Simulation summary

| Compound | Symmetry | Case | Functional | Remark | Result |
|---|---|---|---|---|---|
| surface reaction Si₂H₆(ad) → SiH₃SiH₂(ad) + H(ad) on the Si termination of tetragonal WSi₂(112) in the presence of preadsorbed Si (14.5 atoms per nm²) | - | 1.24 nm² cell | optB88-vdW//rev-vdW-DF2 | not checked against measurements; the surface itself rearranges; the layer rearranges into a lower form than its reference; an adsorbed state may be short-lived; the search may have missed a lower arrangement of the layer | ΔE_r (each adsorbed species calculated separately) -1.30 eV |
| amorphous gallium-zinc oxide (1:1 Ga:Zn) | - | O atom (bonded to 1 Ga and 2 Zn; 2.81 Å from the defect) at interstitial H (charge -1; as a hydroxyl; nearest metals Zn at 2.4 Å, Zn at 2.4 Å, Zn at 2.5 Å, Zn at 2.6 Å and Ga at 2.7 Å) | r2SCAN | not checked against measurements; a learned potential made the glass; metals trap two of the electrons; includes a lasting rearrangement of the glass; without the cell's charged background, about 0.2 eV higher per unit of positive charge; with the core hole its sign may differ | initial-state chemical shift of the O 1s binding energy from its mean in the defect-free film -0.64 eV; initial-state ΔBE(O 1s) vs. the same atom without the defect -0.34 eV |
| perovskite BaTiO₃ supercell of 8 formula units with 1 Ti replaced by Sc and another 1 by Nb | - | lowest arrangement found, stress-free, space group Cm, pseudocubic axes a ≤ b ≤ c | r2SCAN+rVV10 | not checked against measurements | lattice parameter along the a axis 4.020 Å; cell length b 4.020 Å; lattice parameter c 4.067 Å; formula-unit volume 65.71 Å^3; mean metal–anion–metal bridging angle between octahedra 173.4 °; maximum deviation of the cell angles from 90° 0.1 ° |
| zirconium(III) nitride | Fm-3m | under a constant hydrostatic tension of 2 GPa, in tension along [111], other stresses relaxed, stress and strain counted from the hydrostatic state | r2SCAN | past the first instability in r2SCAN | transverse strain along [1-10] at 20% tensile strain -3.6 %; transverse strain along [1-10] at 22.5% tensile strain -3.7 %; transverse strain along [1-10] at 25% tensile strain -3.8 %; transverse strain along [1-10] at 27.5% tensile strain -3.9 %; transverse strain along [1-10] at 30% tensile strain -4.0 %; transverse strain along [1-10] at 32.5% tensile strain -4.0 % |
| reaction Ru(acac)2(CO)2* → Ru(acac)2(CO)* + CO* on Ru(0001) precovered with 5.0 CH3 per nm² | - | 1.59 nm² cell, acac: acetylacetonate | rev-vdW-DF2 | this method missed its lab check on clean surfaces' barriers; any barrier to entering the layer is left out | energy of the activated complex relative to the reactant in the gas phase -1.30 eV |
| gaseous PtBr3 | - | name: platinum tribromide | binary-encounter-Bethe (BEB) theory on G0W0 levels//ωB97X-D3(BJ) | not checked against measurements | electron-impact TICS at 10 eV 0.0182 Å²; electron-impact TICS at 12 eV 1.14 Å²; electron-impact TICS at 15 eV 4.21 Å²; electron-impact TICS at 20 eV 8.94 Å²; electron-impact TICS at 30 eV 14.6 Å²; electron-impact TICS at 50 eV 18.6 Å² |
| Ta₄N₃ | I4/mmm | - | r2SCAN | - | bulk modulus B (uniform strain, no internal relaxation) 327 GPa |
| alpha-quartz silicon(IV) oxide | - | Re on the Si site, charge 0, spin 1/2, about C2 symmetry, nucleus: O with 2 Si at 1.61 Å, 3.89 Å from the atom with the most spin, mean of 2 alike | r2SCAN on HSE06 geometries | in a test radical the isotropic part was over 25% off the all-electron value | isotropic part of the ¹⁷O hyperfine tensor -0.54 MHz; ¹⁷O anisotropic HFCC A_aniso (A∥ = A_iso + 2A_aniso) -0.31 MHz |
| clean Pt(111) | - | I atom (bonded to 3 Pt of the surface; one of 2 alike) of reacted SiH2I2 (split into SiH (on Pt), H (on Pt) and 2 × I (on Pt)), coverage 0.94 per nm² | RPBE ΔSCF on r2SCAN+rVV10 geometries | its lab check passed, but had no case like this; other products may be lower | I 3d5/2 binding energy (referenced to the Fermi level, calibrated to one measured line) 619.63 eV |
| zinc-blende SiGe | F-43m | B on Ge's site next to P on Ge's site, an ordered alloy, charge 0, Cs symmetry, local vibrational mode: the 7th highest of 10, in a phonon gap | r2SCAN | its lab check passed, but had no case like this | harmonic vibrational frequency 290 cm⁻¹; harmonic wavenumber ν̃ after ¹¹B → ¹⁰B isotope substitution of the defect boron atom 292 cm⁻¹ |
| GaF3(01-12) with one added GaF3 unit | - | ligand transfer F* + Hhfac → hfac* + HF, which hands hfac to the added Ga atom (originally bonded to 6 F), 2.01 nm² cell | ωB97M-V//r2SCAN+rVV10 | r2SCAN+rVV10 missed its lab check on barriers; a bond has opened before the start, over an unknown barrier; a lower path may exist; a surface atom is also pulled from its site; the barrier may be largely the molecule's release from another site | E(TS) − E(adsorbed state) 0.80 eV; apparent activation barrier relative to the separated reactants -0.25 eV; reverse activation barrier relative to the adsorbed products 0.60 eV |
| N diffusion into the stepped Rh(211) surface | - | the most weakly bound atom of an adsorbed layer of 9.9 N atoms/nm² (7 per cell), with the others left on the surface, from its most stable site on the surface to that up to 2.15 Å deep | r2SCAN+rVV10 + harmonic transition-state theory on rescaled rev-vdW-DF2 geometries and vibrations | not checked against measurements; the slab may have a lower magnetic state; metastable, as a structure with two adatoms bonded lies lower; a whole plane shifted sideways, so it may depend on the slab's size | log₁₀ k (T = 200 °C, k in s⁻¹) 3.6; log₁₀ k (T = 300 °C, k in s⁻¹) 5.3; log₁₀ k (T = 400 °C, k in s⁻¹) 6.5 |
| Si₂₂C₂₂O₃₃H₆₆ supercell representing low-k OSG (SiCOH) with one terminal methyl per Si | - | reaction Si-O + H2S → Si-SH + H-O of one molecule with one Si-O bond, lowest found in a search over such bonds | r2SCAN+rVV10 | barely checked against measurements; the glass is a bond-switching model; probably about 0.2 eV too low, to judge by coupled cluster on molecules | energy of the activated complex relative to the free gas and the bare glass 1.32 eV |
| gaseous Ni(SiH3)(dmap) | - | dmap: 1-dimethylamino-2-propoxide | ωB97X-D3(BJ) | - | dipole moment 5.33 D |
| N penetration into RuAl(110) (Al/Ru termination) | - | 1.3 N atoms/nm², from its most stable site up to 2.15 Å deep to that 2.15 to 4.3 Å deep | r2SCAN+rVV10 + harmonic transition-state theory on rescaled rev-vdW-DF2 geometries and vibrations | not checked against measurements; the slab may have a lower magnetic state | log₁₀ k (T = 200 °C, k in s⁻¹) -3.2; log₁₀ k (T = 300 °C, k in s⁻¹) -0.4; log₁₀ k (T = 400 °C, k in s⁻¹) 1.6 |
| amorphous In-Ga-Zn oxide (In:Ga:Zn = 1:4:1) | - | O atom (bonded to 1 In and 2 Ga; 3.43 Å from the defect) at an O vacancy holding one H (charge -1; as H on metal; the missing O was bonded to 2 Ga and 1 Zn; nearest metals Ga at 1.5 Å, Ga at 1.5 Å, Zn at 2.1 Å, Zn at 3.5 Å and Zn at 3.6 Å) | r2SCAN | such values missed their lab check; a learned potential made the glass; metals trap two of the electrons, and in HSE06 such forms are almost never as stable as charge +1 | oxygen-17 quadrupolar coupling C_Q 4.88 MHz; η (EFG) 0.59 |